Computed values

- monoclinic ZrO2 (No. 14), chlorine incorporated on the oxygen sublattice, 0 charge state, spin-1/2, at the O site with 3 Zr neighbors at an average distance of 2.09 Å, near-C1 symmetry: DD-PBE0 on HSE06 geometries total spin-up minus spin-down population of the Cl atoms 0.01 electrons, total spin-up minus spin-down population of the O atoms 0.28 electrons, total spin-up minus spin-down population of the Zr atoms 0.70 electrons